Calculated properties

compound; symmetry; case; functional; result; measured
Nb2S3Se; -; sheet; DFT (PBE); "density of states N(E) averaged over approximately EF ± 0.2 eV 0.829 states/eV per atom; average in-plane Young's modulus of the sheet 87.54 N/m"; -
α-tungsten; -; -3% biaxial strain in the (001) plane; DFT (PBE); "density of states N(E) averaged over approximately EF ± 0.2 eV 0.477 states/eV per atom; ⟨vF⟩ 8.241 10⁵ m/s; E_strained − E_unstrained 53.53 meV/atom; direction-averaged in-plane stress σip (positive for tension) -18.61 GPa"; -
CuFeCl₄; Cmmm, No. 65; -; DFT (PBE); "density of states N(E) averaged over approximately EF ± 0.2 eV 0.701 states/eV per atom; spin polarization near the Fermi level -6.59 %; largest local magnetic moment (spin contribution) 3.625 μB"; -
face-centered cubic gold; -; -; DFT (PBEsol); "density of states N(E) averaged over approximately EF ± 0.2 eV 0.284 states/eV per atom; ⟨vF⟩ 13.36 10⁵ m/s; melting point 1064 K"; melting point 1063 °C (ccp)
NbMoRhCo; Pmmm; at 7.5 GPa; DFT (PBEsol); "density of states N(E) averaged over approximately EF ± 0.2 eV 0.861 states/eV per atom; ⟨vF⟩ 4.954 10⁵ m/s"; -
Mg₂CuGeO₄; Cm, No. 8; +1.5% uniaxial strain along [001]; r²SCAN+rVV10; density of states N(E) averaged over approximately EF ± 0.2 eV 0.329 states/eV per atom; -
TaRu₂; Fd3̄m, No. 227; -; DFT (PBE); density of states N(E) averaged over approximately EF ± 0.2 eV 1.239 states/eV per atom; -
Ti₄CrC₅; R3̄m, No. 166; -0.5% biaxial strain in the (0001) plane; DFT (PBE); "density of states N(E) averaged over approximately EF ± 0.2 eV 0.276 states/eV per atom; spin polarization near the Fermi level 6.68 %; largest local magnetic moment (spin contribution) 0.290 μB; E_strained − E_unstrained 0.793 meV/atom; direction-averaged in-plane stress σip (positive for tension) -2.791 GPa"; -
Ru₅Rh; C2/m, No. 12; +2.4% biaxial strain in the (001) plane; r²SCAN+rVV10; density of states N(E) averaged over approximately EF ± 0.2 eV 1.081 states/eV per atom; -
GaSb3STe5; R3m; -; r²SCAN+rVV10; density of states N(E) averaged over approximately EF ± 0.2 eV 0.141 states/eV per atom; -
CoPtCu; P3m1; -; r2SCAN meta-GGA; "density of states N(E) averaged over approximately EF ± 0.2 eV 0.804 states/eV per atom; ⟨vF⟩ 4.121 10⁵ m/s; spin polarization near the Fermi level -61.35 %; largest local magnetic moment (spin contribution) 2.048 μB"; -
CoNiGe2; Pmc21; -; AM05; density of states N(E) averaged over approximately EF ± 0.2 eV 0.335 states/eV per atom; -